baddeleyite-type HfO$_{2}$, Ta–H complex ($\mathrm{Ta_{Hf}}$–$\mathrm{H_{i}}$), charge -1, spin 1/2, about C1 symmetry, nucleus: Hf with 7 O at 2.07 to 2.25 Å, 3.49 Å from the atom with the most spin / hybrid DFT (HSE06) (remark: hardly checked against measurements for such a metal; the isotropic part lacks core polarization) / ¹⁷⁷Hf isotropic hyperfine parameter a$_{iso}$ 8.63 MHz / dipolar ¹⁷⁷Hf hyperfine coupling constant T (A∥ = a$_{iso}$ + 2T) 0.22 MHz